Computed values

crystal, space group, case, functional, remark, result
InGeGaTe3, P3m1, -, DFT (PBEsol), -, volume 26.5 Å³/atom
Mg4La2IrRh, Amm2, -, HISS, -, electronic DOS in a window of about ±0.4 eV centered on the Fermi energy 0.504 states/eV per atom
TiMo3Se7Te, P1, "Bi substituting for Se (BiSe) (site 3 of 7), sublattice concentration 1/14", optB88-vdW, -, electronic DOS in a window of about ±0.4 eV centered on the Fermi energy 0.554 states/eV per atom
Y4N3, Pm-3m, -, HISS, -, electronic DOS in a window of about ±0.4 eV centered on the Fermi energy 0.297 states/eV per atom
CuAl5, Pmmm, -, EAM (force field), -, minimum optical phonon frequency ω_min at the Γ point (imaginary modes negative) 97.89 cm⁻¹
SrAg2S2, P-3m1, -, HLE17, -, computed min. direct gap 1.931 eV
Sc6RuTe2, P-62m, -, r2SCAN meta-GGA, -, volume 22.2 Å³/atom
ScHf2Zn9, C2/m, "(100) surface, 8.4 Å film", r2SCAN meta-GGA, -, work function Φ 4.10 eV
TaRu3B, Pm-3m, "Mo substituting for Ta (MoTa), sublattice concentration 1/8", r2SCAN meta-GGA, -, a 4.039 angstrom; mean dopant–neighbour distance over the 12 closest atoms 2.826 angstrom; volume change per atom -0.212 %
quaternary Heusler MnRhCoSn, -, "(110) surface, 6.4 Å thick layer", DFT (PBEsol), -, work function Φ 4.58 eV
Rb4BeP2, -, "(11-20) film, about 9 Å thick (on the ordered crystal's own axes)", PBEsol+D3(BJ), -, E_vac − E_VBM 2.55 eV
La6BiSb3Te2, P-1, "Y substituting for La (YLa) (next to 1 Bi, 3 Sb and 2 Te), sublattice concentration 1/18", r2SCAN meta-GGA, -, substitutional energy 0.47 eV
Rb2MgCl2I2, I4/mmm, "(100) surface, 5.1 Å thick layer", SevenNet-l3i5+D3(BJ) (machine-learned potential), -, surface energy per unit area 0.23 J/m²
Sc4Pt2AgZn, R-3m, "(11-20) surface, 4.7 Å film", AM05, -, work function Φ 2.90 eV
HfZr4TiN6, P4mm, "Se substituting for N (SeN) (site 6 of 6), sublattice concentration 1/24", N12, -, electronic DOS in a window of about ±0.4 eV centered on the Fermi energy 0.382 states/eV per atom
Ba2AlTe4, P2_1/m, "I substituting for Te (ITe) (site 1 of 3), sublattice concentration 1/16", optPBE-vdW, doubtful, electronic DOS in a window of about ±0.4 eV centered on the Fermi energy 0.125 states/eV per atom
Cs4KH5, R-3m, "(11-20) surface, 6.5 Å film", HSE06 hybrid DFT, -, surface energy per unit area 0.22 J/m²
Y2RuIr3Ga4, P-4m2, "neutral Ga vacancy (VGa) (site 2 of 3), supercell size: 30 atoms", r2SCAN meta-GGA, -, electronic DOS in a window of about ±0.4 eV centered on the Fermi energy 0.527 states/eV per atom
Ti2FeIr, Fm-3m, "neutral antisite Ti on the Fe sublattice (TiFe), supercell size: 32 atoms", PBEsol+DMFT, -, maximum PM-phase persistent d-shell moment 0.826 μ_B; highest instantaneous on-site magnetic moment of the d electrons 1.864 μ_B
Ga5Al3P8, Cm, "Ge substituting for P (site 4 of 8), 1 in 16", AM05, "doubtful: the moment doesn't fit the electron count, so bands are partly filled on this k-mesh", total spin magnetic moment of the cell 0.556 μ_B; largest single-site spin moment (m_max) 0.111 μ_B
La6Ru6ZnCd2, Immm, -, PET-OMat-S (machine-learned potential), -, volume 23.1 Å³/atom
Ir8Te9S3, P1, -, DFT-LDA, doubtful: it includes the strain energy of another functional's geometry, mixing enthalpy with respect to Pbcn Ir2S3 and Pbcn Ir2Te3 112.4 meV atom⁻¹
Sc3Pt2Sn3, P31m, "neutral Sc-on-Sn antisite, 24-atom cell", HSE06 hybrid DFT, -, electronic DOS in a window of about ±0.4 eV centered on the Fermi energy 0.366 states/eV per atom
Y2Se3, R-3c, "(0001) surface, 9.6 Å thick layer", HSE06 hybrid DFT, -, surface energy per unit area 0.17 J/m²